r2SCAN+D3(BJ) predicts that a freestanding sheet of Sr2ZnO2I2 (I4/mmm, No. 139) (layer count 2) has an ionization potential of 5.4 eV.
r2SCAN+rVV10 gives SrCaGe (P31m) a computed gap between the highest occupied and lowest unoccupied levels of 0.026 eV.
r²SCAN predicts that Nb3S (niobium sulfide) (Pm-3n, No. 223) has a ΔH_f of -0.2 eV atom⁻¹.
r²SCAN gives substitutional Pb on the Ga site (2-fold site) in Sr-Ni-Ga compound SrNi2Ga9 (P6/mmm, No. 191) (1 in every 18 substituted) a near-Fermi-level density of states (DOS, window half-width ≈ 0.4 eV) of 0.349 states/eV per atom.
GGA-PBEsol gives the W-Mo-Cu-Al compound WMoCu2Al8 (P312, No. 149) a near-Fermi-level density of states (DOS, window half-width ≈ 0.4 eV) of 0.573 states/eV per atom.
GGA-PBEsol predicts that substitutional As on the N site in beta-strontium carbodiimide (R-3m, No. 166) (1 in every 16 substituted) has a ΔE_sub of 3.0 eV.
HSE gives a neutral S vacancy (site 5 of 5) in Nb2W2S5Se3 (Cm) (24-atom cell, from the pure elements) (remark: doubtful: it includes the strain energy of another functional's geometry) a formation enthalpy of 2.2 eV.
HSE06+D3(BJ) predicts that a sheet of GeBiTe3 (P-31m) (1 layer) has a computed energy gap of 1.6 eV.